First-principles data

HSE06 run on monoclinic HfO2, Ti_i, net spin moment: 1 μB for charge +3, 0 μB for charge +2 (remark: the spin is unsure; such values missed their lab check) finished: emission width at 0 K (electron capture at charge +3) = 0.48 eV